[r2SCAN] Sr2GdSbO6 (P2_1/c, no. 14): vibrational free energy (50 K) = 56 meV/atom, vibrational free energy (100 K) = 54 meV/atom, vibrational free energy (200 K) = 42 meV/atom, vibrational free energy (298 K) = 22 meV/atom, vibrational free energy (600 K) = -78 meV/atom, vibrational free energy (1000 K) = -268 meV/atom